{"compound": "Pd3Y2Zn", "space_group": "P4/mmm, No. 123", "system": "with the lattice vectors of MgY2Pd3", "method": "r2SCAN meta-GGA", "mean distance to the nearest neighbour [Å]": 2.899, "mean distance from the Zn site to its 8 nearest neighbours [Å]": 2.781}
{"compound": "Mn6O", "space_group": "P-31m", "method": "DFT (PBEsol)", "remark": "without LO-TO splitting", "top optical phonon [cm-1]": 575}
{"compound": "Ag2TiS2Te", "space_group": "Cmc21", "method": "TPSSh", "computed smallest direct gap [eV]": 1.567}
{"compound": "Ir3Ta", "space_group": "I4/mmm, No. 139", "method": "r2SCAN meta-GGA", "energy of formation [eV/atom]": -0.66}
{"compound": "IrC6N6H3", "space_group": "P-31m, No. 162", "method": "revTPSS", "remark": "doubtful", "mean electron mass [m_e]": 1.21}
{"compound": "Ni3Tl2Se4", "space_group": "Fmmm, No. 69", "system": "shear strain of +3.6% between the [010] and [100] directions", "method": "r2SCAN meta-GGA", "energy relative to the unstrained cell [meV/atom]": 1.310, "shear stress [GPa]": 0.517}
{"compound": "Ni3W4", "space_group": "P6/mmm, No. 191", "method": "HSE06 hybrid DFT", "volume [Å³/atom]": 13.3}
{"compound": "AlLuB2O6", "space_group": "R-3, No. 148", "method": "SevenNet-0 (machine-learned potential)", "energy of formation [eV/atom]": -2.97}
{"compound": "Ru4Hf3N7", "space_group": "C2/m, No. 12", "method": "DFT (PBEsol)", "volume [Å³/atom]": 10.4}
{"compound": "In2Sb4N3P3", "space_group": "P3m1, No. 156", "system": "with the lattice vectors of Ga2Sb4N3P3", "method": "DFT-LDA", "density of states within about 0.4 eV of the Fermi level [states/eV per atom]": 0.371}
{"compound": "SnBiTe3", "space_group": "P21/m", "method": "PET-MAD-S 1.6 (machine-learned potential)", "remark": "without LO-TO splitting", "top optical phonon [cm-1]": 165}
{"compound": "NiBa3O4", "space_group": "R-3c, No. 167", "system": "+2% [0001] uniaxial strain, lateral dimensions fixed", "method": "r2SCAN meta-GGA", "computed band gap [eV]": 1.14}
{"compound": "Ni8In4Co", "space_group": "C2/m, No. 12", "method": "DFT (PBEsol)", "density of states within about 0.4 eV of the Fermi level [states/eV per atom]": 1.020, "spin polarisation near the Fermi level [%]": -27.58, "largest spin moment on one atom [μB]": 1.490}
{"compound": "Te2I", "space_group": "C2/m", "system": "+2.25% shear strain between [001] and [010]", "method": "rev-vdW-DF2", "energy relative to the unstrained cell [meV/atom]": 0.812, "shear stress [GPa]": 0.305}
{"compound": "AuRuTi4", "space_group": "P4/mmm, No. 123", "system": "+3.6% [001] uniaxial strain, lateral dimensions fixed", "method": "r2SCAN meta-GGA", "mean distance to the nearest neighbour [Å]": 2.769, "shortest distance from Ru to its first shell of neighbours [Å]": 2.661, "longest distance from Ru to its first shell of neighbours [Å]": 2.661}
{"compound": "Sc2Y2O", "space_group": "P4/mmm, No. 123", "method": "MACE-MPA-0 (machine-learned potential)", "lowest optical phonon at the zone centre (negative if imaginary) [cm⁻¹]": 97.96}